{"formula": "USbSe", "sg": "P4/nmm", "case": "(100) surface, 4.1 Å film", "xc": "PBEsol", "density of states within about 0.2 eV of the Fermi energy [states/eV per atom]": 2.220, "spin polarisation near the Fermi level [%]": 90.92}
{"formula": "TiPdNiAl", "sg": "#216", "case": "(1 1 0) face, thickness t = 10.6 Å", "xc": "PBEsol", "density of states within about 0.2 eV of the Fermi energy [states/eV per atom]": 0.774}
{"formula": "BaPt2Zn4", "case": "film, in (100) orientation,, thickness ≈ 8 Å, indices referred to the ordered cell, Mg substituted for the outermost Zn", "xc": "HSE06", "density of states within about 0.2 eV of the Fermi energy [states/eV per atom]": 0.333}
{"formula": "Mg2Ga", "sg": "P63/mmc", "case": "(10-11) surface, 10.6 Å film", "xc": "PBEsol+D3(BJ)", "density of states within about 0.2 eV of the Fermi energy [states/eV per atom]": 0.410}
{"formula": "ZrCoGe", "sg": "Pnma", "case": "(100) surface, 13.0 Å film", "xc": "r²SCAN", "density of states within about 0.2 eV of the Fermi energy [states/eV per atom]": 0.681}
{"formula": "Mg4ZrAg5", "sg": "P4/mmm", "case": "(110) surface, 8.9 Å film", "xc": "HSE06", "remark": "doubtful", "density of states within about 0.2 eV of the Fermi energy [states/eV per atom]": 0.497}
{"formula": "HfTe", "sg": "#187", "xc": "r2SCAN+SOC", "density of states within about 0.2 eV of the Fermi energy [states/eV per atom]": 0.117}
{"formula": "HfRuPdGa", "sg": "I-4m2", "case": "(100) surface, 10.5 Å film", "xc": "HSE06", "density of states within about 0.2 eV of the Fermi energy [states/eV per atom]": 0.380}
{"formula": "YRh2Zn4", "sg": "#136", "case": "(1 0 0) face, thickness t = 3.7 Å", "xc": "PBEsol", "density of states within about 0.2 eV of the Fermi energy [states/eV per atom]": 0.401}
{"formula": "MgAuZn2", "sg": "#139", "case": "(1 0 0) face, thickness t = 10.1 Å", "xc": "r²SCAN", "density of states within about 0.2 eV of the Fermi energy [states/eV per atom]": 0.320}
{"formula": "Al2AsSb", "sg": "#166", "case": "(0 1 0) face, thickness t = 9.5 Å", "xc": "optB88-vdW", "remark": "doubtful", "density of states within about 0.2 eV of the Fermi energy [states/eV per atom]": 0.382}
{"formula": "IrCo3Ni", "sg": "#160", "case": "(11-20) face, thickness t = 5.1 Å", "xc": "LDA", "density of states within about 0.2 eV of the Fermi energy [states/eV per atom]": 1.481, "spin polarisation near the Fermi level [%]": -38.16, "maximum site-projected spin moment [Bohr magnetons]": 1.864}
{"formula": "IrPt2", "sg": "P-3m1", "case": "(10-10) surface, 21.5 Å film", "xc": "MS0", "density of states within about 0.2 eV of the Fermi energy [states/eV per atom]": 1.417}
{"formula": "Hf3FeRh2", "sg": "#123", "case": "(1 0 1) face, thickness t = 11.9 Å", "xc": "LDA", "density of states within about 0.2 eV of the Fermi energy [states/eV per atom]": 0.822, "spin polarisation near the Fermi level [%]": 6.49, "maximum site-projected spin moment [Bohr magnetons]": 0.441}
{"formula": "Hf4AuGeN2", "sg": "#187", "case": "(11-20) face, thickness t = 8.0 Å", "xc": "PBEsol", "density of states within about 0.2 eV of the Fermi energy [states/eV per atom]": 0.531}
{"formula": "Mg5Zn4", "sg": "I4/mmm", "case": "(100) surface, 17.5 Å film", "xc": "HSEsol", "density of states within about 0.2 eV of the Fermi energy [states/eV per atom]": 0.343}
{"formula": "Fe2CoB2", "sg": "#127", "case": "(1 0 1) face, thickness t = 3.8 Å", "xc": "HSE06", "density of states within about 0.2 eV of the Fermi energy [states/eV per atom]": 0.209, "spin polarisation near the Fermi level [%]": 28.98, "maximum site-projected spin moment [Bohr magnetons]": 3.010}
{"formula": "Ru2PtAg", "sg": "#160", "case": "(11-20) face, thickness t = 6.8 Å", "xc": "PBEsol", "density of states within about 0.2 eV of the Fermi energy [states/eV per atom]": 1.183}
{"formula": "MgYNiCu", "sg": "#216", "case": "(1 1 0) face, thickness t = 6.9 Å", "xc": "r²SCAN", "density of states within about 0.2 eV of the Fermi energy [states/eV per atom]": 0.675}
{"formula": "La2AuCu", "sg": "#31", "case": "(1 0 0) face, thickness t = 9.3 Å", "xc": "HSE06", "remark": "doubtful", "density of states within about 0.2 eV of the Fermi energy [states/eV per atom]": 0.809}
{"formula": "Sc5AuAl4", "sg": "P4/mmm", "case": "(110) surface, 9.5 Å film", "xc": "r²SCAN", "density of states within about 0.2 eV of the Fermi energy [states/eV per atom]": 0.695}
{"formula": "V3W3Mo2", "sg": "Immm", "xc": "HSE06", "density of states within about 0.2 eV of the Fermi energy [states/eV per atom]": 0.482}
{"formula": "Hf6GaBi2", "sg": "P-62m", "case": "(10-10) surface, 19.7 Å film", "xc": "PBEsol", "density of states within about 0.2 eV of the Fermi energy [states/eV per atom]": 0.733}
{"formula": "La2Au6Al", "sg": "#164", "case": "(11-20) face, thickness t = 12.5 Å", "xc": "PBEsol", "density of states within about 0.2 eV of the Fermi energy [states/eV per atom]": 0.452}